1. RhNiZn2 (space group Fm-3m, cubic), (110) surface, film thickness 4.1 Å: DFT (LDA) WF 4.96 eV
2. GdHg (space group Pm-3m), (110) surface, 7.8 Å film: DFT-PBEsol density of states within about 0.2 eV of the Fermi energy 1.746 states/eV per atom, near-E_F spin polarization -30.51 %, largest on-site spin moment 7.114 μ_B